First-principles data

Formula	Space group	Case	Functional	Remark	Result
rutile GeO2	P42/mnm	N replacing O complexed with Al replacing Ge (N_O–Al_Ge), charge +4, C1 symmetry, local vibrational mode: the 3rd highest of 4 found about its light atoms, mainly a stretch of O-Al	r2SCAN meta-GGA	its lab check passed, but had no case like this; the defect has a further local mode, which wasn't calculated; further local modes may be missing	Δω_harm (¹⁶O → ¹⁸O at an O site 1.70 Å from the defect Al) -27.6 cm⁻¹
Al(111) clean surface	-	reaction InMe3 → InMe2* + Me* (dissociative adsorption), lateral cell area of 1.10 nm²	transition-state theory on r²SCAN+rVV10	this method missed its lab check on barriers	log10 of the surface reaction rate constant in s⁻¹, starting from the adsorbed state, at 100 °C 11.6; log10 of the surface reaction rate constant in s⁻¹, starting from the adsorbed state, at 200 °C 11.8; log10 of the surface reaction rate constant in s⁻¹, starting from the adsorbed state, at 300 °C 11.9; log10 of the surface reaction rate constant in s⁻¹, starting from the adsorbed state, at 400 °C 12.0
inward O diffusion at Ru(10-10)	-	most weakly bound atom of a 4.3 atoms/nm² O adlayer (3 per cell), the rest remaining adsorbed, from its most stable subsurface site within 2.15 Å of the surface to its most stable site at a depth of 2.15–4.3 Å	rev-vdW-DF2	not checked against measurements; not the effective barrier, as the route passes a lower minimum that would trap the atom	saddle-point energy relative to the initial site, ZPE not included 1.96 eV
ZB GaAs	-	H interstitial complexed with antisite As on the Ga sublattice (H_i–As_Ga), charge +1, C3v symmetry, local vibrational mode: the 2nd highest of 2, a bend or wag of H across its bond to As, 2-fold degenerate	r2SCAN meta-GGA	-	ν_harm 731 cm⁻¹; ω_harm (64-site cell, 1 k-point) 732 cm⁻¹; harmonic vibrational frequency of the deuterated defect (H → D) 519 cm⁻¹